DFT results

Task: estimate the r2SCAN meta-GGA result for a Ga atom (bonded to 4 O; 2.70 Å from the defect) at interstitial H (charge -1; as H on metal; nearest metals In at 1.7 Å, Zn at 2.5 Å, Ga at 2.7 Å, Ga at 2.7 Å and Ga at 3.6 Å) in melt-quenched amorphous InGaZnO4 (quench rate 3 K/ps) (remark: such values missed their lab check; a learned potential made the glass; usually not the lowest form at this charge; includes a lasting rearrangement of the glass).
Answer: gallium-71 quadrupolar coupling C_Q 35.6 MHz and EFG asymmetry parameter η 0.26

Q: What does optB88-vdW//rev-vdW-DF2 give for SiH2OC(CH3)(CHC(CH3)(O))* → SiHOC(CH3)(CHC(CH3)(O))* + H* on Ir(211) (remark: not checked against measurements; a pose with a barely broken bond is lower)?
A: The ΔE of reaction with adsorbates at infinite separation is -1.16 eV.

Task: estimate the r²SCAN + Boltzmann transport result for bcc W(110) with an ordered adlayer of one O atom per primitive surface cell ((1×1) surface cell) (remark: this method missed its lab check; the layer's order was imposed; the layer has no moiré or disorder to scatter from).
Answer: complement of the specularity parameter, 1 - p (0 for specular scattering) 0.076, one surface's contribution to (ρ − ρ0)d in a thick film, averaged over all current directions 1.11 μΩ cm nm, (ρ_film − ρ0)·t/2 for a thick film with two identical surfaces, j ∥ [001] 1.26 μΩ cm nm and (ρ_film − ρ0)·t/2 for a thick film with two identical surfaces, j ∥ [1-10] 0.95 μΩ cm nm

Q: What does ωB97X-D3(BJ) give for gaseous GeH3Br (name: bromogermane)?
A: The stockholder (Hirshfeld) charge on Ge is 0.30 e, the Hirshfeld charge per H atom is -0.05 e and the stockholder (Hirshfeld) charge on Br is -0.16 e.

Task: estimate the HSE06 on r²SCAN+rVV10 geometries result for a vacancy of O at the 180° domain wall on (010) in polar orthorhombic (Pca21) HfO2 (with the tetragonal pattern reversed and the polar layers in register, which is locally Pbca, charge +2, defect at (0.25, 0.25, 0.25) of the non-polar parent's cell, 4-fold O site, one defect per 53 Å² of wall, wall moving with oxygen crossing the cation plane) (remark: not checked against measurements; uncorrected for its images' field, which can attract the wall).
Answer: energy barrier for the domain wall to step through the defect in the easier direction 1.421 eV, harder-direction activation barrier for a domain-wall step across the defect 1.465 eV, ΔE_barrier for the DW to pass the defect, overall, easier direction 1.532 eV and overall energy barrier for the domain wall to pass the defect, harder direction 1.532 eV

Task: estimate the LAK on r²SCAN geometries result for a Ga atom (bonded to 4 O; 2.36 Å from the defect) at interstitial H (charge -1; as a hydroxyl; nearest metals Ga at 2.4 Å, Ga at 2.5 Å, Ga at 2.5 Å, Ga at 2.6 Å and Ga at 2.9 Å) in am-Ga2O3 (remark: such values missed their lab check; a learned potential made the glass; metals trap two of the electrons, and in HSE06 such forms are almost never as stable as charge +1).
Answer: gallium-71 quadrupolar coupling C_Q -12.2 MHz

Q: What does r²SCAN with HSE06 band edges give for Pd on Si's site in Si2ON2 [Cmc21] (remark: a further charge may be stable)?
A: The lowest stable charge state q is -4 e.

Q: What does B2GP-PLYP-D3(BJ)//ωB97X-D3(BJ) give for the gas-phase ion-pair formation e⁻ + GaCl(OiPr) → Ga(OiPr)⁺ + Cl⁻ + e⁻ (remark: not checked against measurements)?
A: The thermochemical threshold Eth(0 K) is 7.50 eV.

Q: What does ωB97X-D3(BJ) give for gaseous Si(allyl)Cl3⁻ (doublet, anion of: (allyl)trichlorosilane)?
A: The zero-point energy correction is 2.046 eV.

Task: estimate the B3LYP-D4/C-PCM result for the first intermediate in the aqueous cleavage of the Si-O bond of Si(OH)2F-OSiH3 (a cluster model of SiO2) by HF with H3PO4 (3 further explicit waters, etchant at 1 mol/L, its parts already together, associative path; at this point: adduct).
Answer: Si–O distance to the leaving group 1.648 angstrom

Task: estimate the r²SCAN+rVV10 result for an N atom (bonded to 2 H and N; donating an H bond to O) of intact adsorbed N2H4 on amorphous Al2O3 with 7.2 OH per nm² (coverage 0.90 per nm²) (remark: one small patch, and a learned potential made the glass; the surface is metastable, as it has a lower form).
Answer: minimum bond distance r_min(N–H) 1.01 angstrom, maximum N–H bond length 1.02 angstrom, N–N bond length 1.44 angstrom, H···acceptor distance of the hydrogen bond donated to O 2.05 angstrom and perpendicular height above the outermost heavy atom of the adsorbate-free substrate 0.3 angstrom

Q: What does r²SCAN+rVV10 give for rock-salt MgO with 1 Be for Mg in 16 formula units ((001) film at -1% biaxial strain, space group Cm) (remark: not checked against measurements)?
A: The mean magnesium–ligand distance is 2.077 angstrom, the shortest nearest-neighbour bond length at Mg sites is 2.020 angstrom, the effective coordination number of Mg is 5.9, the maximum displacement d_max of Mg from its ideal site is 0.08 angstrom, the mean beryllium–ligand distance is 1.681 angstrom and the shortest nearest-neighbour bond length at Be sites is 1.680 angstrom.